Simulation summary

When Sc4Mo4B5C in P1 is calculated with r2SCAN+D3(BJ), the N(E) within ~0.4 eV of EF is 0.444 states/eV per atom.

We ran PET-OMAD-S (machine-learned potential) on a neutral Sn-on-In antisite in Rh6In3B2Sn2 in P-62m (26-atom cell, from the pure elements) and found that its energy of formation is -0.4 eV.

We ran PBEsol on the (001) surface plane of Au4Cu4Sn in #87 (8.7 Å thin film) and found that its vacuum work function is 4.8 eV.

We ran HSE06 on S-site Te (Te_S) (4-fold site) in Zr5S8 in #166 (1/32 substitution) (remark: doubtful: the cells may differ in a second way, such as a distortion that only some of them made, so their differences needn't come from the stated change) and found that its N(E) within ~0.4 eV of EF is 0.276 states/eV per atom.